Simulation summary

We ran DFT-r2SCAN on oxygen vacancy with incorporated fluorine near the interface between amorphous HfO2 and the amorphous Al2O3 beneath it (0.9 Å from interface 1 on the amorphous HfO2 side) (remark: one site in one model; the defect moves or rebonds away from this site; a lower structure may be missing; not checked against measurements) and found that its binding energy (positive if bound) relative to interstitial F 5.2 Å into the amorphous HfO2 (Fermi level at the VBM of amorphous HfO2) is 0.83 eV and its binding energy (positive if bound) relative to interstitial F 5.2 Å into the amorphous HfO2 (Fermi level at mid-gap of amorphous HfO2) is 0.83 eV.